First-principles data

Calculations on a surface Hf atom (bonded to 4 O and 2 F, and to N of the adsorbate; 1.0 Å below the adsorbate-free surface's top heavy atom) beside intact adsorbed pyridine on fluorinated monoclinic HfO₂(001) with 7.6 × 10¹⁴ bridging F atoms/cm² (surface concentration Γ = 0.95 nm⁻²) with r²SCAN ΔSCF on r²SCAN+rVV10 geometries (remark: its lab check passed, but had no case like this; one of several forms of this termination; the surface is metastable, as it has a lower form; its calibration, in a metal, may not carry over; less sure for a transition metal in a compound) yield a BE(Hf 4f7/2) relative to E_vac of the surface prior to adsorption (single-line experimental calibration) of 22.58 eV.